First-principles data

LAK on r2SCAN geometries gives GaN (space group P63mc) doped with 2.7×10²¹ cm⁻³ Te (6.25% of the N sublattice) (neutral dopants in a periodic supercell, undoped r2SCAN lattice parameters, without SOC) (remark: not checked against measurements; its carriers are neither clearly free nor bound; the valence band edge is ill-defined) a shift on doping of the lowest level into which the valence band edge splits of -0.291 eV, a spectral weight of the lowest level into which the valence band edge splits of 65 %, a shift on doping of the second-lowest level into which the valence band edge splits of 1.165 eV and a spectral weight of the second-lowest level into which the valence band edge splits of 25 %.